Computed values

crystal & case & functional & remark & initial-state O 1s binding-energy shift (relative to its element's mean in the defect-free film) [eV] & initial-state O 1s binding-energy shift (relative to the same atom without the defect) [eV] \\
\hline
amorphous InGaZnO$_{4}$ quenched at 3 K/ps & O atom (bonded to 1 In and 2 Ga; 2.86 Å from the defect) at an O vacancy holding two H (charge 0; as two H on metals; the missing O was bonded to 1 In, 1 Ga and 1 Zn; nearest metals Zn at 2.1 Å, In at 2.1 Å, Zn at 2.7 Å, Ga at 3.0 Å and Ga at 3.1 Å) & r²SCAN & not checked against measurements; a learned potential made the glass; with the core hole its sign may differ & 0.41 & 0.15 \\